DFT results

Nb2C, (010) thin film, about 8 Å thick, with Zr for the outermost Nb
functional: hybrid DFT (HSE06)
work function φ: 2.86 eV

(11-20) rhombohedral Au2In2SnBi surface (space group R3m, #160), 6.9 Å film
functional: DFT (PBEsol)
work function φ: 4.28 eV

Ba3Au, (11-20) thin film, about 14 Å thick, with Ag for the outermost Au
functional: DFT (PBEsol)
work function φ: 2.52 eV

TiNb2Mo3 (space group Amm2), (010) surface, 4.6 Å film
functional: r²SCAN+D3(BJ)
work function φ: 4.48 eV

(010) monoclinic AuCoS2 surface (space group P2/c, #13), 9.9 Å film
functional: DFT (r2SCAN)
work function φ: 5.11 eV

Ta2VW3 (space group P4/mmm), (110) surface, 8.9 Å film
functional: HSE12s
work function φ: 4.94 eV

TaNb2Mo2Si10 (space group Fmmm), (010) surface, 8.0 Å film
functional: v2-sregTM
work function φ: 4.37 eV

MgSc4PdCu2 (space group R-3m), (11-20) surface, 4.7 Å film
functional: DFT (PBEsol)
work function φ: 3.57 eV

trigonal HfZrTaS6 (space group P312, #149), atomically thin sheet, 1 layer
functional: HSE06+D3(BJ)
work function φ: 5.22 eV

(11-20) rhombohedral BaIrIn2 surface (space group R3m, #160), 9.3 Å film
functional: hybrid DFT (HSE06)
work function φ: 3.25 eV

Sr2Pd4P3 (space group I-4m2), (100) surface, 8.4 Å film
functional: HLE17
work function φ: 4.05 eV

Nb5Pd2 (space group I4/mmm), (100) surface, 4.9 Å film
functional: DFT (PBEsol)
work function φ: 3.90 eV

(10-10) hexagonal Sc3Pt2Sn3 surface (space group P-62m, #189), 19.3 Å film
functional: DFT (PBEsol)
work function φ: 3.88 eV

(11-20) trigonal Ir3Si2 surface (space group P-3m1, #164), 7.9 Å film
functional: DFT (PBEsol)
work function φ: 5.19 eV

SrIrNiSb2, (100) film, about 11 Å thick (on the ordered crystal's own axes), with Ru for the outermost Ir
functional: TM
work function φ: 3.85 eV

(110) monoclinic La4Pd2Sn5 surface (space group C2/m, #12), 4.3 Å film
functional: SOGGA
work function φ: 3.53 eV

Ti2NSb (space group P63/mmc), (11-20) surface, 8.0 Å film
functional: BEEF-vdW
work function φ: 4.10 eV

CN (space group Pnnm), (010) surface, 15.8 Å film
functional: hybrid DFT (HSE06)
remark: doubtful
work function φ: 4.25 eV

Sr3YZn4 (space group P4/mmm), (110) surface, 13.2 Å film
functional: hybrid DFT (HSE06)
work function φ: 2.97 eV

CaSc2Pd2 (space group P4/mbm), (100) surface, 7.8 Å film
functional: DFT (r2SCAN)
work function φ: 3.53 eV

orthorhombic ordered W0.5Mo0.5Te2 (space group Pmn2_1, #31), atomically thin sheet, 1 layer
functional: r²SCAN+D3(BJ)
work function φ: 4.64 eV

(001) tetragonal RuPt2 surface (space group I4/mmm, #139), 11.7 Å film
functional: HISS
work function φ: 5.46 eV

(110) tetragonal TaW4Ir5 surface (space group P4/mmm, #123), 5.9 Å film
functional: DFT (r2SCAN)
work function φ: 4.83 eV

TiAl3, (111) thin film, about 11 Å thick, with Co for the outermost Al
functional: BEEF-vdW
work function φ: 4.25 eV

orthorhombic GdTe3 (space group Cmcm, #63), atomically thin sheet, 2 layers
functional: rVV10+SOC
work function φ: 5.04 eV

(100) monoclinic LaPtGe3 surface (space group P2/m, #10), 4.2 Å film
functional: DFT (r2SCAN)
work function φ: 3.61 eV

(100) tetragonal CuTiGe surface (space group I4/mmm, #139), 10.8 Å film
functional: HSE12
work function φ: 4.39 eV

(100) tetragonal Zr2ZnIn surface (space group I4/mmm, #139), 10.8 Å film
functional: BEEF-vdW
work function φ: 3.99 eV

(100) tetragonal AgIn4 surface (space group I4/m, #87), 3.4 Å film
functional: HISS
work function φ: 4.10 eV

RuPt4Pd (space group P4/mmm), (110) surface, 5.8 Å film
functional: r²SCAN+D3(BJ)
work function φ: 5.42 eV

Fe5Sn (space group P-3m1), (10-10) surface, 10.6 Å film
functional: DFT (PBEsol)
work function φ: 4.22 eV

(10-10) hexagonal Hf6VAs2 surface (space group P-62m, #189), 19.1 Å film
functional: WC
work function φ: 3.25 eV